Calculated properties

PtAlO₄ (I4₁md), sulfur on the oxygen site (SO) (next to 2 Al and 1 Pt), sublattice concentration 1/16 by r2SCAN meta-GGA → substitution energy 3.32 eV
YMnPdSi2 (I-4m2) by DFT (PBEsol) → bulk modulus B_0 152 GPa
IrIn3 (Pnma), (110) surface, 5.5 Å film by r2SCAN meta-GGA → mean density of states in a window of roughly ±0.2 eV centred on E_F 0.390 states/eV per atom
cadmium carbodiimide (R-3m), lead on the cadmium site (PbCd), sublattice concentration 1/13 by DFT-LDA (remark: doubtful: it includes the strain energy of another functional's geometry) → substitution energy 0.40 eV
HfTi2VN4 (P4mm), O substituting for N (next to 1 Hf and 5 Ti), 1 in 16 by HSE06 hybrid DFT → mean density of states in a window of roughly ±0.4 eV centred on E_F 0.328 states/eV per atom
MgLu₂TiO₆ (P2₁/c) by r2SCAN meta-GGA → computed E_g^dir 3.906 eV
(010)-oriented MgCdZn₂Se₄ surface (Cm), t_film = 6.2 Å by HSE06 hybrid DFT → conduction band minimum below the vacuum level 3.44 eV
(110)-oriented HfAu₅Zn₄ surface (P4/mmm), t_film = 8.8 Å by HSE12 → computed band gap 0.00 eV
In6N5As (P31m) by HSE06 hybrid DFT → computed max. energy gap near E_F 0.372 eV, computed E_LUMO − E_HOMO 0.372 eV
Tl6SI4 (P4/mnc), neutral Tl vacancy (site 1 of 2), 44-atom cell, from the pure elements by DFT (PBEsol) → defect formation enthalpy ΔH_f 1.50 eV
(110)-oriented Cr₂CoGe surface (F-43m), t_film = 6.0 Å by DFT (PBEsol) (remark: doubtful) → surface energy γ 2.20 J m⁻²
(010)-oriented Bi₃SbTe₆ surface (P2₁/m), t_film = 8.6 Å by HSE06 hybrid DFT → IP 5.19 eV
Cs₂KRhF₆ (Fm-3m), neutral cesium-on-potassium antisite defect (CsK), 40-atom supercell, elemental reference states by r2SCAN+D3(BJ)-ATM → defect formation enthalpy ΔH_f 1.16 eV
UNi4In (F-43m), Pb substituting for In, 1 in 4 by OFR2 (remark: doubtful) → net magnetic moment of the simulation cell (spin only) 3.455 μB
CsBeBr₃ (Cmc2₁), tellurium on the bromine site (TeBr) (next to 2 Be), sublattice concentration 1/18 by r2SCAN meta-GGA → substitution energy 2.66 eV
Mg6Pt2Ag (P-3m1), (10-10) surface, 8.0 Å film by r2SCAN+SOC (remark: doubtful) → mean density of states in a window of roughly ±0.2 eV centred on E_F 0.356 states/eV per atom